Simulation summary

- gaseous Ru(Me-amd)(CO)2⁺, singlet, cation of: dicarbonyl(N,N'-dimethylacetamidinato)ruthenium: ωB97X-D3(BJ) (remark: a ground state's spin is unsure) shortest centre–ligand Ru–N bond distance 1.944 Å, largest Ru–N separation between centre and ligand 2.084 Å, shortest centre–ligand Ru–C bond distance 1.835 Å, largest Ru–C separation between centre and ligand 1.949 Å, C-Ru-C bond angle 91 °, smallest ∠(C–Ru–N) 93 °
- gaseous Ru(Me-amd)2(CO)⁻, doublet, rearranged, anion of: carbonylbis(N,N'-dimethylacetamidinato)ruthenium: ωB97X-D3(BJ) shortest ruthenium–nitrogen distance 2.052 Å, shortest ruthenium–carbon distance 1.791 Å
- one Ru atom on free-standing monolayer h-BN with a single B vacancy whose 3 rim atoms are replaced by O, at the transition state for passing through: r²SCAN+rVV10 d_min(Ru–N) 2.33 Å, deformation energy of the sheet 3.07 eV
- gaseous Ru(guan)3, guan: N,N'-diisopropyl-2-dimethylamidoguanidinato: PBE0-D3(BJ) min. d(Ru-N) (central atom–ligand) 2.072 Å, longest center-to-ligand Ru-N distance 2.113 Å, partial charge on the central Ru from IAO population analysis 1.02 e, Q_Bader of the central Ru 1.39 e